Nb2S5 (I4/mmm)
functional: DFT-PBE
density of states at the Fermi level: 0.450 states/eV per atom
shear modulus (Hill average): 17.70 GPa
Young's modulus (Hill average): 48.05 GPa
energy relative to the C2/m structure: 135.6 meV/atom
Poisson's ratio (Hill average): 0.358
longitudinal speed of sound in a polycrystal: 5.805 km/s

tetragonal Zr2CN (P4/mmm)
functional: vdW-DF-cx
density of states at the Fermi level: 0.245 states/eV per atom
mean Fermi velocity: 8.050 10⁵ m/s

hexagonal NiPtSi (P63/mmc), 5 GPa
functional: DFT-PBEsol
density of states at the Fermi level: 0.522 states/eV per atom

tetragonal NiCoFe2 (P4/mmm), uniaxial strain ∥ [100]: -2.25%
functional: DFT-PBE
density of states at the Fermi level: 1.147 states/eV per atom
mean Fermi velocity: 2.988 10⁵ m/s
spin polarisation near the Fermi level: -31.40 %
largest spin moment on one atom: 2.483 μB

SbGa2AlN4 (P3m1)
functional: DFT-PBE
density of states at the Fermi level: 0.372 states/eV per atom

TiZrGe (Cmcm), -1.2% biaxial strain in the (001) plane
functional: r²SCAN+SOC
density of states at the Fermi level: 1.154 states/eV per atom

WReTe4 (P-6m2), at 3 GPa
functional: rVV10
remark: doubtful: the k-mesh, or the interpolation on it, may be too coarse
density of states at the Fermi level: 0.678 states/eV per atom

tetragonal SnRu2PbO6 (P4/mmm)
functional: DFT (LDA)
remark: doubtful: the cell isn't fully relaxed
density of states at the Fermi level: 0.944 states/eV per atom
spin polarisation near the Fermi level: 3.33 %
largest spin moment on one atom: 0.376 μB